Calculated properties

DFT-r2SCAN predicts that the neutral point defect V_Ni in LaScNiP2 (P63mc, No. 186) (simulation box of 30 atoms) has an average outward displacement of the defect's nearest neighbors of -0.005 Å and a largest host-atom relaxation distance of 0.148 Å.
DFT-HSE06 gives a neutral Pt vacancy in PtCuAl2 (Fm-3m) (32-atom cell) an electronic density of states near the Fermi level (within about 0.4 eV) of 0.188 states/eV per atom.
DFT-r2SCAN predicts that the point defect Si_C (7-fold site) in Ce2Ni5C3 (P4/mbm, No. 127) (site fraction 1/12) (remark: doubtful) has an electronic density of states near the Fermi level (within about 0.4 eV) of 0.690 states/eV per atom, a spin polarisation of the electronic states near the Fermi level of -0.31 %, a total magnetic moment per cell of 0.400 Bohr magnetons and a largest single-site spin moment (m_max) of 0.777 Bohr magnetons.
r2SCAN+D3(BJ) predicts that the neutral point defect V_Se (site 4 of 4) in Sc2GeSe4 (R3m, No. 160) (simulation box of 28 atoms) has a calculated occupied-unoccupied gap of 0.170 eV.
BLYP predicts that Co3Si (Cmcm, No. 63) has an electronic density of states near the Fermi level (within about 0.2 eV) of 0.701 states/eV per atom, a spin polarisation of the electronic states near the Fermi level of -34.62 % and a largest single-site spin moment (m_max) of 1.564 Bohr magnetons.
r2SCAN+rVV10 gives WMo2SSe5 (Cm, No. 8) a formation energy from the elements of -0.76 eV/atom.
DFT-HSE06 gives the point defect Ag_Zn (site 3 of 3) in Ca2Zn4Ga3Si (P-4m2, No. 115) (site fraction 1/12) a substitutional energy of 0.19 eV.
DFT-r2SCAN gives the point defect Sn_In (9-fold site) in La3NiIn5 (P31m, No. 157) (site fraction 1/15) an a-axis length of 7.716 Å, a length of lattice vector c of 4.638 Å, a ⟨dNN⟩ (dopant site, 9-fold coordination) of 3.246 Å and a ΔV_atom/V_atom of 0.173 %.
HSE06+D3(BJ) gives the point defect Te_Se (site 1 of 2) in CuSe2Br (P21/c, No. 14) (site fraction 1/16) a calculated max. energy gap near EF of 1.913 eV and a calculated occupied-unoccupied gap of 1.913 eV.
r2SCAN+D4+SOC predicts that a neutral P vacancy (site 1 of 4) in InGa3P3As (Cm) (32-atom cell, from the pure elements) (remark: doubtful: it includes the strain energy of another functional's geometry) has an E_form of 4.19 eV.
HSEsol predicts that V4InAlC2(11-20) (P-6m2, No. 187) (5.9 Å thick film) has a work function φ of 3.98 eV.
SG4 predicts that Nb4Co6SiGe (P-6m2, No. 187) has a calculated band gap of 0.00 eV.
DFT-HSE06 predicts that Cu2Ga4P2SeS3 (C2) has an atomic volume of 20.0 Å3/atom.
DFT-PBEsol predicts that Mo2CoNi (P4/mmm, No. 123) has an electronic density of states near the Fermi level (within about 0.4 eV) of 0.938 states/eV per atom and a largest single-site spin moment (m_max) of 0.000 Bohr magnetons.
DFT-PBEsol predicts that Sc4SbTeSe2 (P2/m) has an electronic density of states near the Fermi level (within about 0.4 eV) of 0.515 states/eV per atom, a Voigt–Reuss–Hill shear modulus of 43.75 GPa, a Young's modulus E in the Hill approximation of 111.0 GPa, a Voigt-Reuss-Hill Poisson ratio ν_VRH of 0.268, a longitudinal acoustic velocity (polycrystalline average) of 4.983 km/s and a polycrystalline transverse sound velocity of 2.805 km/s.
DFT-r2SCAN gives neutral antisite vanadium on the titanium sublattice (site 4 of 4) in Ti4TaV3Si8 (Pmm2, No. 25) (simulation box of 32 atoms) an average outward displacement of the defect's nearest neighbors of -0.030 Å and a largest host-atom relaxation distance of 0.049 Å.